Simulation summary

At the PBEsol level, Au (remark: doubtful) shows a B0 of 175 GPa. Experiment gives it a bulk modulus of 171 GPa. According to PET-MAD-S 1.6 (machine-learned potential), Co2NF in P-4m2 has a B0 of 149 GPa.